Calculated properties

compound  space group  system  functional  remark  result
CdO  I4/m, No. 87  neutral cadmium-site vacancy, 24-atom cell, Cd-rich growth conditions  LAK  doubtful: it includes the strain energy of another functional's geometry  E_f 5.31 eV
FePt3  I4/mmm, No. 139  neutral iron-site vacancy, cell size N_atoms = 32  r2SCAN meta-GGA  -  mean outward NN displacement Δr around the defect -0.013 Å; largest displacement magnitude among host-lattice atoms 0.023 Å